## SnCdTe2 (space group P3m1)
DFT-LDA results
average volume per atom: 33.9 Å³/atom

## CaMgTe2 (space group Cmcm)
DFT (PBEsol) results
average volume per atom: 31.2 Å³/atom